| compound | space group | case | theory | density of electronic states g(E) within roughly 0.4 eV on either side of the Fermi level [states/eV per atom] |
|---|---|---|---|---|
| Bi5Ca8S | I-4 | substitutional indium impurity at the bismuth site (site 1 of 2), 1 out of 10 | PBEsol | 0.298 |